First-principles data

At the r2SCAN meta-GGA level, Mn3Zn5 (Cmmm) shows a mean atomic volume of 14 Å^3/atom.

According to r²SCAN+rVV10, C22H36MnN6O12 (No. 2) has a band-gap shift per unit pressure of -228 meV/GPa, a calculated volumetric deformation potential of the energy gap of 3.60 eV, a calculated volume deformation potential of the minimum direct band gap of 3.66 eV, a logarithmic volume derivative of the magnetic moment of 0.00 and a B of 15.8 GPa.

According to r2SCAN meta-GGA, AgAu8Ga2 (No. 12) has an imaginary dielectric function ε2 (interband only) at 0.5 eV of 133, an imaginary dielectric function ε2 (interband only) at 0.75 eV of 101, an imaginary dielectric function ε2 (interband only) at 1 eV of 59, an imaginary dielectric function ε2 (interband only) at 1.25 eV of 35, an imaginary dielectric function ε2 (interband only) at 1.5 eV of 23 and an imaginary dielectric function ε2 (interband only) at 2 eV of 12.

At the r2SCAN meta-GGA level, CaIrZnAl (Cmc21) shows an optical reflectivity R at 450 nm of 52 %, an optical reflectivity R at 550 nm of 56 %, an optical reflectivity R at 633 nm of 53 % and an optical reflectivity R at 650 nm of 53 %.